Simulation summary

Compound & Symmetry & Method & Remark & Energy relative to the composition-weighted average of RbLiSnCl$_{6}$ and RbLiSnBr$_{6}$ in their P312 forms [meV atom⁻¹] \\
\hline
RbLiSnBrCl5 & P1 & r²SCAN50 & doubtful: it includes the strain energy of another functional's geometry & -0.268 \\
RbLiSnBr$_{3}$Cl$_{3}$ & P1 & SCAN & doubtful: it includes the strain energy of another functional's geometry & -0.428 \\